We ran PBE0-D3(BJ) on the gas-phase reaction MoCl4 → MoCl3 + Cl and found that its enthalpy of reaction at 298 K is 333.4 kJ mol⁻¹ and its ΔS_rxn (298 K, 1 bar) is 137 J/(mol K).
When the gas-phase reaction TiEtCl3 → TiHCl3 + C2H4 is calculated with r²SCAN-D4//PBE0-D3(BJ) (remark: not checked against measurements), the enthalpy of reaction at 298 K is 161.0 kJ mol⁻¹.